DFT results

| Formula | Space group | Case | Theory | Remark | Result |
|---|---|---|---|---|---|
| W(110), with half a layer of O in threefold hollows (2×1) | - | O atom (bonded to 3 W of the surface) of reacted HCOOH (split into CH2O (on W) and O (on W)), coverage 0.88 per nm² | r2SCAN ΔSCF on r2SCAN+rVV10 geometries | not checked against measurements; other products may be lower | ΔBE(O 1s) vs. O bonded to C in HCOOH(g) (adsorbate-free surface work function Φ added) -3.49 eV; O 1s BE shift, initial-state part (adsorbate-free surface WF added, reference: O bonded to C in gas-phase HCOOH) 1.32 eV; electronic relaxation part of the work-function-corrected oxygen 1s XPS shift vs. O attached to C in HCOOH vapour (Φ of the adsorbate-free surface added) -4.81 eV |
| yttrium-doped HfO2 in the polar Pca2_1 phase, Y on 6.25% of cation sites with compensating V_O on 1.56% of O sites | - | Hf30Y2O63 SQS supercell, one configuration, matched to the polar phase's (111) plane at -1% biaxial strain, own lowest-energy orientation | DFT (LDA) | not checked against measurements | total energy difference with respect to the Pca2_1 ferroelectric film -0.2 meV per formula unit |
| regular Si-Ge bond near the interface of SiO2 on Ge(001) | - | 0.2 Å into the amorphous SiO2 from interface 2, total charge 0, reaction: Si-Ge + HF → Si-F + H-Ge | r2SCAN + transition-state theory with a kT/h prefactor | one path at one site in one model; an end point may not be fully relaxed; not checked against measurements | base-10 logarithm of the reverse rate constant (s⁻¹) including zero-point energy at 125 °C -8.4; base-10 logarithm of the reverse rate constant (s⁻¹) including zero-point energy at 400 °C 0.5 |
| boron nitride (BN) | P63mc, No. 186 | wurtzite, (0001)[2-1-10] shear, all other stress components relaxed | DFT-r2SCAN | - | volume strain εV under 21% applied shear strain 0.9 %; volume strain εV under 24.5% applied shear strain 1.2 %; volume strain εV under 28% applied shear strain 1.8 %; volume strain εV under 28.4% applied shear strain 1.9 % |